Simulation summary

According to r2SCAN meta-GGA, intermetallic Ca2Cu3InSn4 [No. 115] has a V/N of 22.5 Å³ per atom.
According to HSE06 hybrid DFT, intermetallic Pt2Al [No. 62] has a V/N of 14.5 Å³ per atom.
At the GGA-PBEsol level, Cd3Zn2SSe4 [No. 160] shows a V/N of 25.1 Å³ per atom.
At the PET-OMat-S (machine-learned potential) level, copper mercury tin sulfide (Cu2HgSnS4) [No. 42] shows a V/N of 21.9 Å³ per atom.